Simulation summary

Within r2SCAN, a neutral Pt-on-Al antisite (8-fold site) in RuPtNi2Al2 in P4mm, no. 99 (24-atom supercell, elemental reference states) is found to have an energy of formation of 0.97 eV.

Zr incorporated on the Hf sublattice (15-fold site) in Hf3Se in Cmcm, no. 63 (on 1 of 18 sublattice sites) was studied in TM, where its near-Fermi-level density of states (DOS, window half-width ≈ 0.4 eV) equals 0.648 states/eV per atom.

ordered Sn0.25Ge0.5625Si0.1875 in P1, no. 1 was studied in r2SCAN, where its lattice parameter a equals 4.119 Å, its cell parameter along the b axis equals 7.167 Å and its c equals 14.16 Å.

Within optPBE-vdW, the (110) surface of TaMo10 in C2/m (12.4 Å film) is found to have a WF of 4.21 eV.

Within r2SCAN, Fe substituting for Co in Co2In3 in P-3m1 (1 in 12) (remark: doubtful: the cells may differ in a second way, such as a distortion that only some of them made, so their differences needn't come from the stated change) is found to have a lattice parameter a of 4.422 Å, a c of 5.361 Å, a mean distance between the dopant and its 11 nearest neighbours of 2.761 Å and an atomic volume change ΔΩ/Ω0 of 1.851 %.

Within PBEsol, the (100) surface of SrPdIn4 in P21/m (4.4 Å film) is found to have a surface formation energy of 0.85 J/m².

Within r2SCAN, Mo substituting for Ag in AgBC4N4 in P-43m (1 in 4) is found to have a calculated largest energy gap near the Fermi level of 1.576 eV.

Ir incorporated on the Ti sublattice in L12 TiPt3 (on 1 of 8 sublattice sites) was studied in HSE06 (remark: doubtful), where its near-Fermi-level density of states (DOS, window half-width ≈ 0.4 eV) equals 0.406 states/eV per atom.

The (311) facet of L12 Ni3Ge (thickness t = 6.4 Å) was studied in HSE06, where its near-Fermi-level density of states (DOS, window half-width ≈ 0.2 eV) equals 0.474 states/eV per atom.

ordered Sr0.5Ca2.5Sn5 in Amm2, no. 38 was studied in PBEsol, where its atomic volume equals 27.7 A^3/atom.

Within LDA, the (101) facet of PdIn4 in P4/nbm, no. 125 (thickness t = 8.5 Å) is found to have a near-Fermi-level density of states (DOS, window half-width ≈ 0.2 eV) of 0.488 states/eV per atom.

Within r2SCAN+D3(BJ), Sb substituting for Te in Pt2Se3Te in Pm (1 in 4) is found to have a lattice parameter a of 5.111 Å, a cell parameter along the b axis of 3.822 Å, a c of 6.617 Å, a mean distance between the dopant and its 3 nearest neighbours of 2.657 Å and an atomic volume change ΔΩ/Ω0 of -1.144 %.